Calculated properties

Crystal; Symmetry; System; Functional; Result
weberite-type La3TaO7; Cmcm; -3% uniaxial strain along [010], other dimensions held; GGA-PBEsol; "frequency of the lowest Γ-point optical mode (negative values denote imaginary frequencies) 60.52 cm^-1; mean electronic dielectric constant ε∞ 4.978; n_avg (long-wavelength limit, mean over directions) 2.231"
hexagonal Cd3AgLa2; P-6m2, hexagonal; at 1.5 GPa; GGA-PBEsol; frequency of the lowest Γ-point optical mode (negative values denote imaginary frequencies) 59.83 cm^-1